DFT results

| Compound | Space group | System | Functional | Remark | Result |
|---|---|---|---|---|---|
| pristine hexagonal La₂O₃(0001) | - | reaction La* + 3 CH3OH(g) → La vacancy holding 3 H + La(OCH3)3(g) at a top La atom (originally bonded to 6 O), 1.20 nm² supercell | HSE06-D3(BJ)//r²SCAN+rVV10 | r2SCAN+rVV10 missed its lab check on which materials etch | total reaction energy per atom removed 0.94 eV |
| outward hydrogen transport at the (111)-oriented platinum surface | - | the most weakly bound atom of an adsorbed layer of 14.8 H atoms/nm² (7 per cell), with the others left on the surface, from its most stable site 2.15 to 4.3 Å deep to that up to 2.15 Å deep, no tunneling | r²SCAN+rVV10 + harmonic transition-state theory on rescaled rev-vdW-DF2 geometries and vibrations | not checked against measurements | decadic logarithm of the 200 °C rate coefficient in s⁻¹ 12.2; decadic logarithm of the 300 °C rate coefficient in s⁻¹ 12.4; decadic logarithm of the 400 °C rate coefficient in s⁻¹ 12.5 |
| added fluorine atom in amorphous Ru₅₀Ta₅₀ | - | in one cell, at the most stable site, with nearby atoms Ta 2.15, Ta 2.16, Ru 2.28, Ta 2.28, Ta 2.68 Å away | DFT (r2SCAN) | a learned potential made the glass | ν_min of the three F modes (host fixed) 252 cm⁻¹; frozen-host F vibrational frequency ν_2 (second of three in ascending order) 327 cm⁻¹; ω_max of the three F vibrational modes in the frozen-host approximation 346 cm⁻¹ |
| amorphous InGaZnO₄ with a low mass density of 5.53 g cm⁻³ | - | O atom (bonded to 2 In and 2 Zn at 1.91 to 2.27 Å), defect-free quenched configuration #4 | LAK on r²SCAN geometries | such values missed their lab check; a learned potential made the glass | ¹⁷O C_Q 3.20 MHz |
| amorphous Ga₂O₃ (a-Ga₂O₃) | - | Ga atom (bonded to 4 O; 2.96 Å from the defect) at an O vacancy (charge 0; the missing O was bonded to 3 Ga; nearest metals Ga at 1.6 Å, Ga at 1.6 Å, Ga at 3.0 Å, Ga at 3.1 Å and Ga at 3.8 Å) | LAK on r²SCAN geometries | such values missed their lab check; a learned potential made the glass | ⁷¹Ga quadrupolar coupling constant C_Q 28.7 MHz |
| gaseous NbOCl2⁺ | - | singlet, cation of: dichlorooxoniobium | ωB97X-D3(BJ) | - | zero-point energy E_ZP 0.167 eV |
| β-Si₃N₄(0001) with OH and NH coverages of 6.0 and 6.0 nm⁻² | - | etch step (*N)2SiF2 + H2O(g) → (*N)SiF2(OH) + *NH (H2O breaking the Si-N back bond; once the site has reacted with 1 HF; the site also has a dative bond to *NH2), cell area 1.50 nm² | r²SCAN+rVV10 | this method missed its lab check on barriers; the surface is metastable, as it has a lower form | energy barrier from the adsorbed reactants to the transition state 1.03 eV; ΔE‡ measured from the separated reactants 0.18 eV; reverse barrier from an intermediate 0.36 eV |
| elementary step CH₃CH₂C* + * → CH₃CHC* + H* on C54-TiSi₂(111) with Si termination | - | - | harmonic transition-state theory on optB88-vdW//rev-vdW-DF2 | the same calculation in rev-vdW-DF2 missed its lab check on barriers | log10 k_fwd (s⁻¹) at 200 °C 7.0; log10 k_fwd (s⁻¹) at 300 °C 8.0; log10 k_fwd (s⁻¹) at 400 °C 8.7; lg(k_rev/s⁻¹) at 300 °C, site-normalised, unit coverages 8.4 |
| cubic aluminium (Al) | Fm-3m | pair of substitutional titanium (replacing aluminum) and interstitial oxygen atoms, supercell size: 108 sites | RPBE on rescaled r²SCAN geometries | not checked against measurements; takes r2SCAN's k-mesh correction, which is too large for this functional; the interaction reaches far, so further shells and periodic images may matter; only an order of magnitude, with no vibrational entropy | log10 of the equilibrium association constant K = [XY]/([X][Y]) in dilute solution at 100 °C (pair and free-solute concentrations per host atom) 2.4; log10 of the equilibrium association constant K = [XY]/([X][Y]) in dilute solution at 400 °C (pair and free-solute concentrations per host atom) 1.8 |
| F-substituted GaN(0001) (2.9 OH replaced per nm², top Ga initially 75% OH-capped and 25% H₂O-capped) | - | reaction OH(surface) + HF(g) → F(surface) + H2O(g), 1.05 nm² supercell | rev-vdW-DF2//r²SCAN+rVV10 | not checked against measurements; the polar slab has an unscreened field; the starting surface has a lower form | mean differential reaction energy over the range from zero to this coverage -0.29 eV; average ΔE of reaction over the coverage range from 1.0 per nm² to the present coverage -0.27 eV |
| ZnF₂* → ZnF* + F* on Ru(0001) | - | - | r²SCAN+rVV10//rev-vdW-DF2 | this method puts whole depositions too far uphill | reaction energy E_rxn, non-interacting separate adsorbates 0.11 eV |
| the reaction SiH3SiHSiH3* → SiH3SiH* + SiH3* on Ni/Si-terminated NiSi(111) | - | - | optB88-vdW//rev-vdW-DF2 | not checked against measurements | reaction energy E_rxn, non-interacting separate adsorbates -0.52 eV |
| reactant complex of the gas-phase reaction Hf(CH3)2Cp2 + Si(OH)(OSiH3)3 → Hf(OSi(OSiH3)3)(CH3)Cp2 + CH4 | - | singlet; second reactant: a molecular model of a lone silanol; surface modeled: silica | ωB97X-D3(BJ) | - | r(H–C) for the bond made in the reaction 2.13 Å; H-C Mayer bond order (bond formed by the reaction) 0.10 |
| two-atom system of uncharged P and Nb in free space | - | head-on impact, CM-frame energies, lowest electronic state obtained | scalar-relativistic PBE0 | not checked against measurements | minimum interatomic separation R_min in a collision at 1000 eV 0.526 Å; minimum interatomic separation R_min in a collision at 3000 eV 0.3548 Å |
| the reaction CH3C(O)O* → CH3CO* + O* on Ir(111) | - | - | harmonic transition-state theory on optB88-vdW//rev-vdW-DF2 | the same calculation in rev-vdW-DF2 missed its lab check on barriers | log10 k_fwd (s⁻¹) at 200 °C -2.3; log10 k_fwd (s⁻¹) at 300 °C 0.2; log10 k_fwd (s⁻¹) at 400 °C 2.0; lg(k_rev/s⁻¹) at 300 °C, site-normalised, unit coverages 3.3 |
| Si₀.₅Ge₀.₅(100)-(2×1) with one H per dimer atom | - | etch step H2O2(g) → H2O (near the surface, with no covalent bond to it) + O (on its neighbour Si and the site's own Ge), with the surface's Si-Ge (the named bond) parted (the first reaction of H2O2 near the Ge-Si dimer bond of (*Ge)2(*SiH)GeH), 1.22 nm² supercell | transition-state theory on HSE06-D3(BJ)//r²SCAN+rVV10 | r2SCAN+rVV10 missed its lab check on barriers; another bond may react more easily; one random arrangement of the alloy | log10 of the rate per vacant site in s⁻¹ for barrier crossing from the gas phase, 1 Torr and 25 °C -12.5; log10 of the rate per vacant site in s⁻¹ for barrier crossing from the gas phase, 1 Torr and 250 °C -6.1; log10 of the rate per vacant site in s⁻¹ for barrier crossing from the gas phase, 1 Torr and 600 °C -2.4; base-10 logarithm of the forward rate constant in s⁻¹ at 25 °C, with the adsorbed state as the initial state -5.7; base-10 logarithm of the forward rate constant in s⁻¹ at 250 °C, with the adsorbed state as the initial state 1.8 |
| amorphous indium gallium oxide with an atomic In:Ga ratio of 1:2 | - | H atom (neighbours In at 1.93 Å (which has 4 O), In at 2.03 Å (4 O); nearest O at 2.77 and 2.79 Å) at an O vacancy holding one H (charge 0; as H on metal; the missing O was bonded to 2 In and 1 Ga; nearest metals In at 1.8 Å, Ga at 1.9 Å, In at 2.4 Å, Ga at 3.2 Å and Ga at 3.3 Å) | DFT (r2SCAN) | a learned potential made the glass; it may ionize in a larger cell; this form is never the stable one in HSE06 | s-orbital spin population in the atom's PAW sphere 0.044 electrons |
| 4H-SiC(0001), with one H on each top Si atom, after adsorbing 12.2 O per nm² | - | removal of one surface atom as Si(g), 0.98 nm² supercell | HSE06//r²SCAN+rVV10 | not checked against measurements; a rebuilt layer, which a real surface needn't reach; an upper bound; on the hexagonally stacked one of this polytype's two terraces | ΔE_removal at the most favorable site found, with any ligands drawn from the surface 12.84 eV |
| coincidence interface of Ru(0001) with two sheets of graphene | - | coincidence lattice of 13:16 surface meshes, azimuthal rotation 13.9°, graphene strained by -1% and -1% | r²SCAN+rVV10 | the same calculation in r2SCAN missed its lab check; an idealized interface; a lower structure may exist | thermodynamic work of adhesion 0.72 J m-2 |
| diffusion of H along the fcc Ag Σ5 (310)[001] symmetric tilt GB | - | - | DFT (r2SCAN) | this method missed its lab check | E_seg relative to the most stable bulk Ag site (negative = bound) -0.21 eV |
| gas-phase reaction Mo(OtBu)6 + NH3 → Mo(NH2)(OtBu)5 + tBuOH | - | - | ωB97M-V//PBE0-D3(BJ) | not checked against measurements | reaction enthalpy ΔH_r at T = 298 K 43.0 kJ mol⁻¹; G(products) − G(reactants) at 298 K and 1 bar 30 kJ mol⁻¹; G(products) − G(reactants) at 500 K and 1 bar 21 kJ mol⁻¹; G(products) − G(reactants) at 700 K and 1 bar 10 kJ mol⁻¹ |
| process NF₂Cl(g) + e⁻ → NF₂(g) + Cl⁺(g) + 2e⁻ | - | - | ωB97M-V//ωB97X-D3(BJ) | not checked against measurements | thermochemical threshold at 0 K 14.49 eV |
| ZB indium monoarsenide | - | Ge_As, N_defect = 1e20 cm^-3, charge state -1, free-carrier scattering omitted | HSE06 (partly with r²SCAN force constants) + T-matrix and Boltzmann transport | the same calculation in r2SCAN missed its lab check on dopants that give free carriers; the defect's scattering is probably a little low; the change in the bonds probably reaches beyond the atoms calculated | 200 K lattice thermal conductivity 38.8 W/m-K; 400 K lattice thermal conductivity 17.7 W/m-K; 600 K lattice thermal conductivity 10.9 W/m-K |
| titanium-doped o-HfO₂ (Pbcn), dopant content 6.25% of cation sites | - | coherent with the (001) plane of the polar phase at -2% biaxial strain, in its own most stable orientation, one SQS supercell (Hf₃₀Ti₂O₆₄) | r²SCAN+rVV10 | - | average AIM (Bader) charge of Ti 2.38 e; average AIM (Bader) charge of Hf 2.74 e; average AIM (Bader) charge of O -1.36 e |